Computed values

GGA-PBE gives silicon-I a calculated electronic band gap of 0.62 eV. Measurements on Si (Fd-3m) find a band gap of 1.11 eV (300 K).